Relaxed structures from a DFT study of these cases:
- C on O's site with added H near the interface of amorphous HfO2 on amorphous InGaZn4O7
- C on O's site near the interface of amorphous HfO2 on amorphous InGaZn4O7

They can include metastable forms and reference structures, such as a clean host or a free molecule. Learned potentials proposed many of the starting structures, and made any amorphous part.

A periodic cell (CGa11HHf40In11O156Zn44, charge +1), relaxed in r2SCAN:
264
Lattice="11 0 0 0 11 0 0 0 26.5684" pbc="T T T"
O 4.394 8.572 0.214
O 10.951 7.091 0.527
O 2.966 6.451 0.685
In 1.446 2.486 0.849
O 9.739 9.473 0.827
O 6.763 8.947 0.971
Zn 7.346 7.089 1.106
Zn 0.195 10.742 1.053
O 6.186 5.522 1.292
Zn 5.892 1.788 1.459
O 1.275 4.451 1.491
Zn 2.872 8.32 1.529
O 1.878 9.921 1.538
O 5.171 10.972 1.522
In 8.01 10.492 1.554
O 10.855 1.538 2.015
Zn 4.452 5.992 2.003
Zn 3.331 0.038 2.187
O 7.821 1.442 2.199
Zn 10.176 7.903 2.163
O 2.63 1.838 2.468
O 5.406 3.226 2.614
Zn 5.542 9.13 2.577
O 8.899 4.118 2.679
Zn 6.927 4.36 2.698
Ga 9.298 2.352 2.752
O 8.432 7.246 2.775
O 4.262 7.763 2.941
Zn 1.489 5.173 3.226
O 3.468 5.384 3.62
O 7.063 9.984 3.594
Zn 0.981 1.81 3.704
O 0.119 6.514 3.651
In 3.73 3.182 3.756
O 10.242 9.18 3.914
O 4.008 10.55 4.026
In 9.041 5.708 4.126
O 1.706 3.494 4.428
Zn 8.204 8.682 4.435
Zn 5.789 0.193 4.47
O 9.93 1.871 4.498
O 7.085 4.883 4.628
O 2.19 8.361 4.59
Ga 3.596 7.005 4.67
Zn 10.107 10.943 4.728
Ga 0.402 7.97 4.767
O 1.275 0.297 5.086
O 5.034 2.026 5.065
Ga 2.744 10.029 5.192
Zn 6.358 3.356 5.466
O 8.266 7.215 5.673
O 5.027 7.378 5.804
Zn 1.014 4.682 5.869
O 10.019 4.964 5.874
Zn 9.54 3.057 6.094
Zn 6.52 6.14 6.104
O 8.87 10.433 6.135
O 2.361 6.075 6.155
O 5.978 10.801 6.476
Ga 1.19 1.368 6.62
O 0.082 7.97 6.584
Zn 4.686 1.325 6.83
O 7.753 2.42 6.763
O 0.44 3.001 6.9
O 5.342 4.471 6.869
Zn 5.284 8.948 6.918
O 3.264 9.53 6.932
Ga 7.655 0.503 6.999
In 9.442 6.601 7.34
O 2.847 1.177 7.412
Zn 3.696 5.302 7.397
Zn 10.16 9.597 7.374
Zn 1.898 7.658 7.553
O 0.12 0.309 7.698
O 7.578 5.605 7.972
In 6.597 3.685 8.414
Ga 2.616 10.523 8.499
O 5.226 2.049 8.574
Zn 0.659 3.965 8.648
O 10.783 5.692 8.696
O 3.388 6.854 8.655
O 6.132 8.362 8.715
O 7.632 0.272 8.819
O 9.333 8.451 8.756
O 2.607 4.168 8.875
O 1.469 9.114 8.911
Zn 3.277 2.38 9.229
Ga 0.205 1.033 9.402
Zn 4.282 8.348 9.546
Zn 5.722 0.536 9.672
In 6.759 6.492 9.699
O 4.138 10.303 9.675
O 1.99 0.827 9.837
O 10.691 2.72 9.764
In 7.695 9.399 9.927
O 5.344 4.96 10.084
In 10.896 9.06 10.303
O 10.057 0.042 10.38
O 7.406 3.172 10.392
In 3.276 5.578 10.375
Zn 8.252 1.389 10.485
Ga 10.379 5.981 10.453
O 8.544 6.095 10.813
O 3.969 2.162 11.08
O 0.553 7.239 11.085
O 6.852 0.035 11.226
Zn 5.581 3.3 11.263
O 3.723 7.526 11.31
O 6.616 7.831 11.361
O 9.084 9.032 11.515
In 3.302 0.084 11.593
Zn 10.852 2.716 11.707
Zn 8.532 4.301 11.666
O 10.592 4.642 11.723
Zn 2.043 8.121 12.125
O 1.517 10.002 12.079
O 2.575 4.877 12.218
O 9.16 1.788 12.304
Zn 9.446 10.811 12.309
Zn 2.798 2.879 12.538
Zn 8.296 7.539 12.46
Ga 5.144 7.982 12.471
O 4.668 9.746 12.747
O 1.03 2.041 13.041
Zn 0.553 5.633 13.127
Zn 6.408 10.742 13.14
O 5.339 3.532 13.167
O 3.673 1.015 13.522
O 8.239 4.211 13.593
O 5.276 6.579 13.706
O 9.559 6.733 13.672
O 1.503 7.286 13.78
Zn 1.006 10.981 13.788
Zn 6.414 4.895 13.93
Zn 3.567 5.281 13.859
Ga 8.438 2.353 13.985
O 7.076 8.872 14.037
O 10.028 10.039 13.992
Zn 10.722 8.2 14.209
C 6.999 1.144 14.531
O 2.905 3.367 14.561
Hf 4.779 2.257 14.715
Zn 3.928 10.375 14.691
O 10.943 4.635 14.75
Hf 0.868 2.828 15.016
O 2.059 9.821 15.083
O 9.753 2.207 15.334
O 4.364 8.531 15.313
Hf 8.399 9.973 15.292
Hf 9.166 5.516 15.351
O 7.021 5.813 15.541
Hf 6.173 7.655 15.51
O 0.914 0.926 15.599
O 3.061 5.905 15.64
Hf 2.434 7.844 15.621
O 8.584 7.851 15.909
O 7.399 0.782 15.973
O 4.662 0.727 16.103
O 5.075 3.803 16.074
O 0.443 8.091 16.113
O 8.228 3.953 16.384
O 9.781 10.008 16.695
O 6.731 9.391 16.77
O 1.678 3.315 16.863
Hf 1.002 10.418 16.921
Hf 3.305 4.503 17.063
Hf 8.859 2.165 17.216
O 5.35 6.775 17.246
O 9.859 5.933 17.259
Hf 6.565 4.734 17.439
Hf 9.964 7.939 17.443
O 2.575 8.69 17.517
H 7.274 9.017 17.523
Hf 5.861 0.236 17.589
O 2.015 0.648 18.078
O 10.388 0.931 18.118
O 7.256 2.949 18.341
O 10.197 3.405 18.254
O 2.86 6.043 18.339
O 7.724 0.489 18.538
Hf 0.955 2.244 18.547
O 4.828 4.234 18.511
Hf 4.075 7.722 18.493
O 8.416 8.651 18.677
O 0.069 9.355 18.667
O 4.869 9.817 18.675
O 7.646 5.849 18.814
O 5.153 1.469 19.124
Hf 9.511 5.07 19.249
O 2.316 3.703 19.302
O 0.347 6.847 19.41
Hf 9.387 10.522 19.399
O 5.606 7.436 19.884
Hf 4.188 3.211 20.123
Hf 1.823 5.563 20.144
Hf 7.235 1.996 20.236
Hf 7.644 7.653 20.277
Hf 1.057 8.691 20.297
O 2.895 7.529 20.431
O 2.432 10.206 20.418
Hf 4.359 10.871 20.354
O 0.672 1.941 20.545
O 8.593 3.646 20.479
O 9.016 1.088 20.656
O 10.943 4.62 20.75
O 9.011 6.399 20.953
O 8.617 9.364 21.042
O 10.976 10.33 21.013
O 3.396 1.532 21.113
O 5.914 3.332 21.128
O 6.24 0.362 21.195
O 3.62 4.97 21.195
Hf 10.033 2.666 21.555
Hf 4.745 7.386 21.714
Hf 1.624 0.59 21.799
O 4.62 9.465 21.844
O 0.019 7.981 22.044
O 6.724 8.117 22.165
O 1.444 5.953 22.289
Hf 10.234 5.864 22.497
O 5.879 5.893 22.585
O 7.881 2.433 22.651
Hf 9.857 9.798 22.723
Hf 6.36 10.148 22.802
O 10.867 1.114 22.9
O 1.815 3.31 22.995
Hf 6.624 4.028 22.965
O 1.806 9.69 22.97
O 10.332 3.884 23.184
Hf 3.036 4.726 23.175
O 3.565 7.19 23.346
O 8.22 10.789 23.426
O 8.314 5.436 23.479
Hf 1.543 7.71 23.482
O 4.686 3.501 23.645
O 8.889 8.179 23.713
O 2.346 1.009 23.764
O 5.701 0.593 24.137
Hf 7.134 7.084 24.057
Hf 0.601 2.433 24.444
O 10.979 6.67 24.466
O 5.938 8.831 24.528
Hf 7.825 1.437 24.614
O 10.848 9.585 24.613
Hf 4.063 1.905 24.862
Zn 9.189 4.074 24.904
O 2.485 5.659 24.904
O 7.232 3.496 24.952
Hf 1.876 10.415 24.971
O 9.596 2.013 25.066
O 5.613 6.07 25.211
O 2.207 8.403 25.283
Hf 3.938 7.144 25.504
O 2.424 2.879 25.615
Hf 9.874 8.083 25.61
O 3.693 0.012 25.732
O 0.018 4.048 25.737
O 8.169 7.064 25.891
O 0.843 0.831 26.038
Hf 5.54 10.127 26.135
O 7.31 0.268 26.221
Zn 5.945 4.373 26.235
O 5.155 2.568 26.369
Hf 1.107 5.608 26.426

A periodic cell (CGa11HHf40In11O156Zn44, charge +4, net moment 1 μB), relaxed in r2SCAN:
264
Lattice="11 0 0 0 11 0 0 0 26.5684" pbc="T T T"
O 4.379 8.576 0.125
O 0.016 7.11 0.522
O 2.958 6.452 0.637
O 9.727 9.448 0.809
In 1.412 2.516 0.856
O 6.781 8.875 0.902
Zn 7.364 7.028 1.085
O 1.914 9.987 1.104
Zn 0.06 10.793 1.131
Zn 5.959 1.746 1.335
O 6.187 5.483 1.273
Zn 2.878 8.331 1.419
O 1.307 4.471 1.477
O 5.257 10.926 1.493
In 7.976 10.44 1.561
Zn 4.447 5.981 1.932
Zn 3.393 0.089 2.01
O 10.857 1.522 2.076
Zn 10.193 7.864 2.128
O 7.82 1.383 2.276
O 2.608 1.807 2.443
O 5.391 3.159 2.491
Zn 5.539 9.112 2.506
O 8.922 4.081 2.619
Zn 6.926 4.283 2.64
Ga 9.29 2.318 2.793
O 8.461 7.221 2.761
O 4.2 7.791 2.844
Zn 1.529 5.185 3.203
O 3.506 5.403 3.602
O 0.166 6.532 3.598
O 7.067 9.913 3.564
Zn 1.004 1.817 3.738
In 3.755 3.169 3.685
O 10.297 9.215 3.857
O 4.029 10.581 3.867
In 9.083 5.654 4.057
Zn 5.825 0.26 4.324
O 1.747 3.504 4.403
Zn 8.235 8.629 4.381
O 9.959 1.873 4.54
O 7.124 4.811 4.545
Ga 3.623 7.067 4.564
Ga 0.432 7.986 4.705
O 2.227 8.415 4.674
Zn 10.123 10.945 4.724
O 5.004 2.059 5.052
Ga 2.819 10.122 5.11
O 1.341 0.363 5.175
Zn 6.379 3.337 5.502
O 8.262 7.166 5.644
O 5.05 7.44 5.682
O 10.095 4.972 5.818
Zn 1.092 4.65 5.856
Zn 6.528 6.177 5.863
Zn 9.6 3.09 6.107
O 2.411 6.05 6.183
O 8.969 10.383 6.173
O 6.152 10.897 6.327
O 0.052 7.885 6.495
Zn 4.614 1.167 6.738
Ga 1.186 1.421 6.715
Zn 5.511 9.041 6.664
O 7.84 2.46 6.757
O 5.556 4.644 6.848
O 3.629 9.965 6.781
Ga 7.785 0.563 6.932
O 0.478 3.078 6.978
Zn 3.885 5.414 7.319
In 9.525 6.538 7.262
Zn 10.367 9.565 7.317
Zn 1.858 7.392 7.534
O 2.794 1.295 7.648
O 0.018 0.411 7.745
O 7.918 5.51 8.174
O 5.302 2.115 8.376
In 6.708 3.73 8.435
O 6.487 8.415 8.359
Ga 2.728 10.47 8.403
O 1.565 9.014 8.518
O 3.611 6.952 8.618
Zn 0.715 4.096 8.713
O 7.678 0.339 8.793
O 2.68 4.301 8.842
O 10.915 5.869 8.804
O 9.671 8.481 8.851
Zn 3.483 2.575 9.076
Zn 4.678 8.385 9.328
Zn 5.725 0.52 9.377
Ga 0.166 1.063 9.461
In 6.831 6.514 9.607
In 7.98 9.41 9.555
O 4.219 10.258 9.595
O 1.738 0.192 9.943
O 10.951 2.77 9.891
O 5.49 4.924 9.936
In 0.364 9.34 10.195
In 3.537 5.595 10.272
O 9.974 0.001 10.436
O 7.553 3.298 10.408
Zn 8.25 1.486 10.518
Ga 10.26 6.29 10.469
O 3.817 2.001 10.904
O 5.899 7.886 10.857
O 8.435 6.449 11.043
O 6.452 0.835 11.148
O 0.092 7.673 11.349
Zn 5.766 2.679 11.357
In 3.323 10.955 11.52
O 3.276 7.197 11.625
Zn 8.389 4.523 11.714
O 10.488 4.889 11.715
O 8.107 9.448 11.651
Zn 10.726 2.944 11.794
O 3.298 4.511 12.199
Ga 4.876 7.785 12.35
O 1.559 9.972 12.281
Zn 6.449 10.3 12.299
Zn 9.392 10.883 12.325
O 9.133 1.88 12.414
Zn 2.714 2.594 12.392
H 4.226 4.174 12.45
Zn 1.733 8.075 12.422
Zn 8.4 7.739 12.646
O 4.671 9.605 12.671
O 0.995 2.316 13.062
O 5.376 3.364 13.123
Zn 0.078 5.765 13.344
O 3.679 0.955 13.453
O 8.14 4.352 13.661
Zn 3.236 5.804 13.657
O 5.23 6.549 13.696
O 1.567 6.894 13.891
Zn 0.847 10.72 13.935
O 6.986 0.174 14.015
O 9.523 6.879 14.036
O 9.825 10.111 13.986
Ga 8.527 2.564 14.093
Zn 6.253 4.828 14.188
O 7.258 8.466 14.182
Zn 4.058 10.327 14.566
C 7.105 1.308 14.732
Hf 4.654 2.281 14.743
O 10.748 4.46 14.763
Zn 10.608 8.315 14.803
O 2.904 3.155 15.018
Hf 0.806 2.712 15.075
O 4.001 8.524 15.217
O 1.283 9.281 15.3
Hf 8.165 9.846 15.293
O 9.787 2.096 15.44
O 1.113 0.772 15.526
Hf 5.823 7.664 15.524
Hf 9.153 5.404 15.558
O 3.177 5.798 15.574
O 7.117 6.034 15.723
O 5.245 3.907 15.899
Hf 2.198 7.543 15.939
O 4.736 0.655 16.018
O 7.451 0.893 16.048
O 8.095 3.806 16.332
O 0.311 6.999 16.345
O 9.546 8.992 16.421
O 6.547 9.365 16.506
O 1.351 3.464 16.915
Hf 3.194 4.388 16.946
Hf 1.145 10.494 17.146
Hf 8.828 2.097 17.337
O 5.204 6.782 17.264
Hf 6.471 4.796 17.448
Hf 5.892 0.071 17.55
O 9.383 5.832 17.572
O 2.465 8.786 17.592
O 10.455 0.758 17.9
Hf 10.23 7.64 17.912
O 2.176 0.872 18.018
O 2.718 6.083 18.136
O 4.732 4.105 18.334
O 7.756 0.51 18.5
O 10.066 3.25 18.477
Hf 0.906 2.299 18.575
O 7.492 3.223 18.639
Hf 3.999 7.737 18.578
O 4.822 9.766 18.642
O 0.092 9.436 18.7
O 8.588 8.581 18.822
O 7.261 5.844 19.017
O 5.222 1.423 19.107
O 2.289 3.71 19.221
Hf 8.952 4.745 19.425
O 0.462 7.017 19.462
Hf 9.364 10.459 19.532
O 5.521 7.506 19.905
Hf 4.143 3.139 20.052
Hf 1.778 5.539 20.099
Hf 7.564 7.638 20.262
O 2.426 10.296 20.251
Hf 7.157 1.946 20.436
O 2.913 7.478 20.413
Hf 4.385 10.84 20.352
O 0.789 1.891 20.546
Hf 1.119 8.759 20.476
O 9.066 1.233 20.584
O 10.855 4.589 20.648
O 8.997 6.375 20.79
O 5.832 3.414 21.015
O 10.871 10.344 21.022
O 6.277 0.243 21.134
O 8.418 3.696 21.086
O 3.521 4.879 21.119
O 3.462 1.49 21.174
O 8.437 9.497 21.159
Hf 10.209 2.635 21.568
Hf 4.716 7.408 21.768
Hf 1.692 0.52 21.868
O 4.635 9.473 21.865
O 10.82 7.907 22.078
O 1.39 5.921 22.234
O 6.728 8.022 22.163
Hf 10.199 5.825 22.384
O 1.761 9.435 22.474
O 5.759 5.861 22.62
O 7.372 2.138 22.676
Hf 6.726 4.065 22.821
Hf 9.852 9.799 22.813
Hf 6.515 10.053 22.761
O 10.895 1.107 22.87
O 1.869 3.144 23.027
Hf 3.046 4.654 23.129
O 10.357 3.854 23.192
O 8.32 5.528 23.302
O 3.476 7.135 23.322
Hf 1.45 7.707 23.465
O 8.271 10.828 23.523
O 4.701 3.48 23.59
O 8.795 8.303 23.842
O 2.301 0.697 23.869
Hf 7.132 7.033 24.108
O 5.678 0.407 24.159
Hf 0.587 2.334 24.488
O 10.938 6.615 24.485
O 5.941 8.753 24.475
O 0.018 9.488 24.549
Hf 7.688 1.479 24.641
Hf 4.085 1.868 24.768
O 7.34 3.642 24.841
Zn 9.259 4.056 24.929
O 2.51 5.55 24.89
O 9.534 1.994 24.973
O 5.626 6.074 25.242
O 2.23 8.38 25.215
Hf 3.932 7.103 25.44
Hf 1.946 10.377 25.443
O 2.471 2.74 25.624
Hf 9.874 8.05 25.616
O 0.067 3.959 25.772
O 3.761 0.094 25.887
O 8.244 6.902 25.894
O 0.721 0.863 26.11
Hf 5.587 10.095 26.052
O 5.363 2.493 26.17
Zn 6 4.364 26.166
O 7.31 0.269 26.259
Hf 1.119 5.597 26.385

A periodic cell (CGa11HHf40In11O156Zn44, charge +3), relaxed in r2SCAN:
264
Lattice="11 0 0 0 11 0 0 0 26.5684" pbc="T T T"
O 4.397 8.617 0.17
O 10.985 7.122 0.528
O 2.991 6.472 0.648
O 9.748 9.507 0.815
In 1.497 2.51 0.854
O 6.782 8.971 0.926
Zn 0.198 10.783 1.039
Zn 7.369 7.122 1.118
O 6.216 5.561 1.294
Zn 5.937 1.804 1.441
O 1.341 4.474 1.492
Zn 2.883 8.358 1.483
O 1.891 9.961 1.485
O 5.193 10.995 1.53
In 8.017 10.507 1.567
O 10.889 1.565 1.994
Zn 4.464 5.999 1.964
Zn 3.349 0.058 2.163
O 7.838 1.451 2.249
Zn 10.206 7.93 2.16
O 2.643 1.852 2.484
O 5.405 3.27 2.545
Zn 5.564 9.142 2.531
O 8.927 4.139 2.649
Ga 9.33 2.375 2.725
Zn 6.951 4.372 2.678
O 8.461 7.278 2.775
O 4.273 7.79 2.875
Zn 1.507 5.174 3.241
O 3.489 5.412 3.603
O 0.136 6.496 3.643
O 7.077 9.973 3.571
Zn 1.007 1.844 3.725
In 3.759 3.211 3.731
O 10.308 9.166 3.865
O 4.022 10.569 4.01
In 9.071 5.718 4.101
Zn 5.821 0.235 4.386
Zn 8.24 8.697 4.433
O 9.983 1.885 4.461
O 1.746 3.517 4.452
O 7.119 4.904 4.597
Ga 3.659 7.043 4.586
O 2.219 8.344 4.571
Zn 10.18 10.948 4.61
Ga 0.432 7.945 4.75
O 5.06 2.048 5.005
O 1.278 0.296 5.122
Ga 2.751 10.03 5.15
Zn 6.379 3.379 5.434
O 8.294 7.211 5.671
O 5.06 7.409 5.729
Zn 1.058 4.648 5.911
O 10.072 4.964 5.868
Zn 9.558 3.068 6.037
O 8.925 10.425 5.996
Zn 6.538 6.162 6.066
O 2.395 6.06 6.21
O 6.068 10.853 6.423
O 0.117 7.941 6.565
Ga 1.165 1.302 6.7
Zn 4.679 1.295 6.734
O 7.776 2.467 6.673
O 5.39 4.531 6.825
Zn 5.38 9.008 6.754
Ga 7.753 0.571 6.87
O 0.392 2.927 6.927
O 3.306 9.521 6.87
Zn 10.162 9.579 7.236
In 9.475 6.542 7.306
O 2.862 1.155 7.439
Zn 3.72 5.244 7.417
Zn 2.073 7.617 7.439
O 0.28 0.121 7.845
O 7.622 5.583 8.036
O 5.265 2.058 8.413
In 6.592 3.696 8.392
O 6.334 8.367 8.423
Ga 2.63 10.466 8.448
O 8.271 0.329 8.602
Zn 0.563 3.875 8.677
O 9.461 8.375 8.706
O 2.543 4.096 8.774
O 10.633 5.586 8.823
O 3.506 6.786 8.79
O 1.717 8.898 8.899
Zn 3.253 2.34 9.16
Zn 4.514 8.334 9.403
In 7.791 9.466 9.52
Ga 0.186 0.843 9.585
O 4.145 10.221 9.588
Zn 5.458 0.724 9.734
In 6.655 6.461 9.675
O 2.002 0.705 9.897
O 10.728 2.563 9.88
O 5.28 4.829 10.01
In 0.085 8.832 10.06
Zn 8.211 1.386 10.245
O 7.33 3.125 10.395
In 3.24 5.4 10.371
Ga 10.034 5.923 10.501
O 10.154 10.643 10.534
O 6.824 10.987 10.774
O 4.147 1.929 10.92
O 5.633 7.758 10.919
O 8.23 6.022 11.028
Zn 5.538 3.337 11.317
O 0.159 7.201 11.304
O 8.262 8.788 11.531
In 3.314 10.863 11.521
Zn 0.344 3.056 11.663
O 2.197 4.254 11.83
O 10.297 4.636 11.799
Zn 8.368 4.09 11.854
O 8.977 1.932 12.096
O 1.568 9.819 12.06
O 3.319 6.676 12.229
Zn 1.831 7.97 12.316
Zn 6.612 9.808 12.289
Zn 9.556 10.03 12.258
Zn 2.838 2.502 12.434
Ga 4.837 7.681 12.587
O 4.666 9.569 12.638
Zn 8.01 7.204 12.713
O 0.905 1.851 13.064
O 4.963 3.779 13.127
O 8.144 0.245 13.241
C 8.514 1.476 13.18
Zn 0.058 5.874 13.15
O 3.759 0.975 13.417
O 6.136 6.755 13.542
Zn 2.998 5.073 13.561
O 8.004 4.222 13.794
Zn 0.98 10.838 13.79
O 9.361 6.646 14.047
O 1.193 7.319 13.997
O 7.202 9.002 14.089
O 10.161 9.934 14.055
Zn 6.181 4.91 14.181
H 6.4 2.152 14.316
O 2.732 3.254 14.487
Zn 4.085 10.308 14.539
O 0.066 4.615 14.61
Hf 4.535 2.387 14.739
Zn 10.485 8.123 14.725
Ga 7.94 2.513 14.768
O 4.368 8.255 14.882
Hf 0.762 2.724 14.997
O 2.23 9.832 15.041
Hf 8.327 10.139 15.244
Hf 9.217 5.048 15.43
O 2.974 5.823 15.424
Hf 6.21 7.774 15.522
Hf 2.464 7.778 15.573
O 0.732 0.802 15.664
O 9.773 2.809 15.713
O 7.238 6.041 15.821
O 4.844 0.776 15.975
O 4.982 4.004 15.973
O 7.825 0.946 16.104
O 9.174 8.701 16.251
O 7.704 3.688 16.37
O 0.648 8.198 16.444
O 6.649 9.547 16.518
O 1.634 3.342 16.798
Hf 3.208 4.624 17.038
Hf 1.398 10.399 16.984
O 9.761 5.869 17.243
O 5.246 6.859 17.19
O 2.905 8.904 17.358
Hf 6.012 0.191 17.522
Hf 6.48 4.964 17.497
Hf 8.819 2.223 17.553
Hf 10.217 7.762 17.772
O 2.221 0.796 18.047
O 10.37 0.905 18.074
O 2.764 6.215 18.208
O 4.782 4.35 18.439
Hf 0.983 2.295 18.492
O 10.2 3.43 18.506
Hf 4.107 7.82 18.536
O 0.229 9.56 18.643
O 7.74 0.68 18.68
O 4.992 9.891 18.693
O 7.596 3.425 18.78
O 7.559 6.09 18.834
O 8.757 8.755 18.861
O 5.242 1.585 19.108
O 2.308 3.815 19.182
O 0.445 7.085 19.4
Hf 9.086 4.883 19.477
Hf 9.487 10.631 19.549
O 5.628 7.536 19.893
Hf 4.199 3.26 20.062
Hf 1.79 5.635 20.117
Hf 7.66 7.816 20.288
Hf 4.443 10.971 20.338
O 2.925 7.604 20.407
Hf 1.113 8.819 20.382
O 2.489 10.314 20.401
O 0.839 1.975 20.487
Hf 7.232 2.075 20.534
O 9.142 1.347 20.68
O 10.913 4.738 20.703
O 8.992 6.504 20.916
O 3.475 1.618 21.127
O 5.868 3.525 21.088
O 8.543 3.819 21.089
O 3.542 4.996 21.14
O 10.954 10.411 21.055
O 6.26 0.413 21.221
O 8.47 9.615 21.181
Hf 10.315 2.781 21.572
Hf 4.757 7.486 21.738
Hf 1.734 0.662 21.841
O 4.679 9.553 21.837
O 10.986 8.048 22.054
O 6.748 8.133 22.181
O 1.428 6.015 22.253
Hf 10.189 5.938 22.506
O 5.802 5.962 22.617
O 7.45 2.278 22.721
Hf 9.868 9.861 22.821
Hf 6.484 10.16 22.802
O 10.95 1.231 22.877
O 1.774 3.318 22.929
O 1.798 9.73 22.926
Hf 6.644 4.131 22.961
Hf 3.015 4.745 23.132
O 10.353 3.974 23.229
O 3.542 7.268 23.329
O 8.303 5.537 23.439
Hf 1.521 7.741 23.495
O 4.675 3.563 23.638
O 8.278 10.867 23.556
O 2.426 1.032 23.766
O 8.88 8.265 23.751
Hf 7.127 7.131 24.103
O 5.7 0.544 24.195
Hf 0.606 2.489 24.491
O 10.953 6.711 24.454
O 5.968 8.869 24.511
O 10.884 9.628 24.639
Hf 7.754 1.52 24.679
O 2.455 5.707 24.849
Hf 4.111 1.946 24.851
O 9.583 2.069 25.009
O 7.296 3.636 24.954
Zn 9.217 4.138 24.955
Hf 1.916 10.46 24.989
O 5.622 6.122 25.23
O 2.204 8.447 25.277
Hf 3.939 7.181 25.476
O 2.458 2.928 25.602
Hf 9.882 8.122 25.643
O 3.687 0.082 25.79
O 0.032 4.076 25.776
O 8.204 7.063 25.902
O 0.853 0.883 26.012
Hf 5.548 10.179 26.113
Zn 5.986 4.429 26.249
O 7.296 0.345 26.284
O 5.264 2.589 26.318
Hf 1.14 5.637 26.438
